Calculated properties

[ωB97M-V/SMD//B3LYP-D4] the first transition state in the aqueous oxidation of the In-As bond of In(OH)2(H2O)-AsH2 (a cluster model of InAs) by H2O2 with H3O⁺, 3 further explicit waters, etchant at 1 mol/L, its parts already together, multistep oxidation; at this point: As-O forms and O-O breaks (remark: probably too high, as this functional overestimates saddles with a long O-O bond): WBI of the In–As bond to the leaving group = 0.84, q_IAO(central In) = 1.33 e, IAO charge on the leaving As = 0.04 e